First-principles data

bare Cu(111) versus amorphous Al2O3 with 7.2 OH per nm², initial uptake of tetraisopropoxohafnium with no inhibitor, precursor at 10 Pa by transition-state theory on optB88-vdW//r2SCAN+rVV10 (no better than guessing on published processes) (remark: r2SCAN+rVV10 missed its lab check on sticking probabilities; first steps on ideal surfaces, not a film's selectivity; one patch of a glass that a learned potential made; the slab has a lower form; this approach missed its lab check on selectivity; uptake on Al2O3 may be too high; uptake on Cu(111) may be too high) => log10[uptake rate on Cu(111) / uptake rate on Al₂O₃] at 150 °C 0.0